At the transition-state theory on rev-vdW-DF2//r²SCAN+rVV10 (no better than guessing on published processes) level, the initial uptake of (cyclopentadienyl)tris(dimethylamido)hafnium with no inhibitor on bare Cu(111) versus α-cristobalite SiO2(101) with 4.9 Si-H per nm² (precursor at 10 Pa) (remark: this method missed its lab check on sticking probabilities; first steps on ideal surfaces, not a film's selectivity; the limits are for a further step that takes 1 s or no time; this approach missed its lab check on selectivity; uptake on Cu(111) may be too high; uptake on H-terminated cristobalite may be too low) shows a lower bound of the common logarithm of the ratio of the uptake rate on Cu(111) to that on H-terminated cristobalite SiO₂ at 150 °C of 11.4, a lower bound of the common logarithm of the ratio of the uptake rate on Cu(111) to that on H-terminated cristobalite SiO₂ at 250 °C of 9.6, a lower bound of the common logarithm of the ratio of the uptake rate on Cu(111) to that on H-terminated cristobalite SiO₂ at 350 °C of 8.4, a maximum estimated log10 of the Cu(111) to H-terminated cristobalite uptake-rate ratio at 150 °C of 35.4, a maximum estimated log10 of the Cu(111) to H-terminated cristobalite uptake-rate ratio at 250 °C of 29.0 and a maximum estimated log10 of the Cu(111) to H-terminated cristobalite uptake-rate ratio at 350 °C of 24.6.